Computed values

* Zn13La2Ba2 (No. 139): r2SCAN+rVV10 bulk modulus K 43 GPa
* Mg2LaP2 (No. 164): r2SCAN meta-GGA bulk modulus K 73 GPa
* SbP6 (No. 12): r2SCAN+rVV10 bulk modulus K 34 GPa
* CdPb2CaTe2O12 (No. 147): r2SCAN+rVV10 bulk modulus K 111 GPa
* VKRb2Se3S (No. 62): r2SCAN+rVV10 bulk modulus K 20 GPa
* AlFe6Mn (No. 65): r2SCAN meta-GGA bulk modulus K 162 GPa
* Ti8O15 (No. 2): r2SCAN+U bulk modulus K 198 GPa
* Nb6Ta3CuBa6Rb2O30 (No. 10): r2SCAN meta-GGA bulk modulus K 85 GPa
* Mo2Li5NaTe3Se4 (No. 149): r2SCAN+rVV10 bulk modulus K 29 GPa
* RuMg2Sr3O3 (No. 129): r2SCAN+rVV10 bulk modulus K 94 GPa
* InCu2YO4 (No. 164): r2SCAN meta-GGA bulk modulus K 132 GPa
* Al6GaSb7 (No. 146): r2SCAN+rVV10 bulk modulus K 57 GPa
* Zr9Sc4S24 (No. 162): r2SCAN+rVV10 bulk modulus K 40 GPa
* Ba4Lu6O13 (Iba2): r2SCAN meta-GGA bulk modulus K 107 GPa
* Y3NaSiS7 (No. 173): r2SCAN meta-GGA bulk modulus K 68 GPa
* inverse perovskite PbBa3O (No. 221): r2SCAN+rVV10 bulk modulus K 41 GPa
* Ba2Mg17 (R-3m): r2SCAN meta-GGA bulk modulus K 32 GPa
* V2Ti3MgSi2O16 (No. 12): DFT (PBEsol) bulk modulus K 92 GPa
* Y3Mg50Zr (P3m1): r2SCAN meta-GGA bulk modulus K 39 GPa
* NiGeO6H6 (No. 4): r2SCAN+U bulk modulus K 52 GPa
* NbIn (P4/nmm): r2SCAN+rVV10 bulk modulus K 125 GPa
* Tl2Ba3O6 (I4/mmm): r2SCAN meta-GGA bulk modulus K 86 GPa
* mercury titanate (HgTiO3) (No. 167): r2SCAN+U bulk modulus K 204 GPa
* Ti15TeO32 (No. 1): r2SCAN meta-GGA bulk modulus K 181 GPa